Co₄Ni₃Pt₃ in #65 was studied in HSE06 hybrid DFT (remark: doubtful: it includes the strain energy of another functional's geometry), where its mixing energy relative to Co₂Pt₃ and Co₂Ni₃ in the I4/mmm structure equals -45.98 meV atom⁻¹.